DFT results

Ge3Te4 [R-3m] was studied in r2SCAN+rVV10, where its a-axis lattice constant equals 3.998 Å, its c-axis length equals 41.57 Å, its crystallographic density Dx equals 6.304 g/cm^3, its average distance from each atom to its closest neighbor equals 2.818 Å and its mean interlayer d-spacing equals 13.86 Å. Within r2SCAN+D3(BJ)-ATM+SOC, the HfPdAgAl(110) surface [F-43m] (13.6 Å thick film) (remark: doubtful: it includes the strain energy of another functional's geometry) is found to have a surface energy σ of 1.71 J/m^2. the Cu8As(110) surface [I4/mmm] (10.8 Å thick film) was studied in LDA, where its vacuum work function equals 4.78 eV. Within PBEsol, vanadium at the Sn position in wurtzite-stannite CZTS (1 out of 4) is found to have a total spin magnetic moment of the cell of 1 μB and a largest local spin magnetic moment μ_spin of 1.001 μB. Within PBEsol, VPd6Cu5 [Cmmm] (remark: without LO-TO splitting) is found to have a top zone-centre optical mode of 245 cm-1. Within PET-MAD-S 1.6 (machine-learned potential), a neutral Sb vacancy in Ca4GaSb [P4/mmm] (24-atom supercell, referenced to the pure elements) is found to have a formation enthalpy of 4.11 eV. Within r2SCAN, the (10-11) surface of Nb7Mn6 [R-3m] (8.4 Å film) is found to have a surface energy σ of 2.35 J/m^2. Within PBEsol, the neutral Al self-interstitial in zinc aluminum selenide [P-42m] (56-atom supercell, referenced to the pure elements) (remark: doubtful) is found to have a formation enthalpy of 2.86 eV. Within TM, a neutral Co vacancy in CoCuAl6 [Pmmm] (32-atom supercell, referenced to the pure elements) (remark: doubtful: it includes the strain energy of another functional's geometry) is found to have a formation enthalpy of 1.63 eV. Within r2SCAN+D3(BJ), NbW3S5Te3 [P3m1] is found to have an a-axis lattice constant of 3.335 Å and a c-axis length of 25.91 Å. Within HISS, Cd at the Ga position in Sr2RuGa6 [P-3] (1 out of 18) is found to have a density of states within about 0.4 eV of the Fermi energy of 0.327 states/eV per atom. Within HISS, the W2Si(010) surface [Fddd] (4.2 Å thick film) is found to have a density of states within about 0.2 eV of the Fermi energy of 0.347 states/eV per atom.